Simulation summary

r²SCAN+rVV10 shifted to the HSE06 gap predicts that Rb3KPo2 in P-4m2 has a refractive index at long wavelengths of 1.96, an electronic permittivity of 3.86, a refractive index at 589 nm of 2.17, a birefringence at long wavelengths of 0.000, a birefringence at 589 nm of 0.001 and an onset of direct absorption at 1 per μm of 2.39 eV.
DFT-r2SCAN gives tetragonal Li1 Rh2 Si2 in P4/mbm a field gradient Vzz (Li) of 0.10 ×10²¹ V/m², a field gradient's asymmetry (Li) of 0.00, a quadrupole coupling size (Li) of 0.092 MHz, a highest NQR line (Li) of 0.046 MHz, a field gradient Vzz (Rh) of -5.13 ×10²¹ V/m² and a field gradient's asymmetry (Rh) of 0.14.
DFT-r2SCAN gives tetragonal Al3 Cr1 in I4/mmm a resistivity times mean free path along worst axis of 30.1 ×10⁻¹⁶ Ω m².
DFT-r2SCAN gives Ba2RhPd3Sb4 in P-4m2 a states at the Fermi level per eV per atom of its element (Ba 5d) of 0.48, a states at the Fermi level per eV per atom of its element (Rh 4d) of 1.04, a states at the Fermi level per eV per atom of its element (Pd 4d) of 0.31, a states at the Fermi level per eV per atom of its element (Sb 5s) of 0.054 and a states at the Fermi level per eV per atom of its element (Sb 5p) of 0.51.
r²SCAN+rVV10 gives monoclinic As2 Bi1 La4 P1 in P2/m a states at Fermi level with spin-orbit coupling of 0.07 per eV per atom.
r²SCAN+rVV10 gives La5SiTe4 in I4/m a plasma frequency of 3.80 eV, a rms Fermi velocity of 5.95 ×10⁵ m/s, a resistivity times mean free path of 20.8 ×10⁻¹⁶ Ω m², a lowest plasma frequency of 3.65 eV, a highest plasma frequency of 4.09 eV and a resistivity times mean free path along best axis of 18.6 ×10⁻¹⁶ Ω m².
r²SCAN+U predicts that triclinic C2 Li3 Mn2 Na3 O14 P2 in P1 has an electrons per atom (filled shells, Mn 3d) of 5.2, a band centre from the valence band top (filled shells, Mn 3d) of -2.29 eV, an electrons per atom (filled shells, C 2p) of 1.4, a band centre from the valence band top (filled shells, C 2p) of -6.88 eV, an electrons per atom (filled shells, P 3p) of 1.1 and a band centre from the valence band top (filled shells, P 3p) of -6.35 eV.
r²SCAN+U predicts that RbBa2Mn2F11 in I4/mmm has a hole mass (in the ab plane) of 13 m_e.